Calculated properties

Zn<sub>3</sub>FeSe<sub>3</sub>S in Pmm2 was studied in DFT (r2SCAN), where its magnetic moment equals 0.00 Bohr magnetons per atom.
Within DFT (r2SCAN), Hf4CdIn2 in Cmmm is found to have a magnetic moment of 0.00 Bohr magnetons per atom.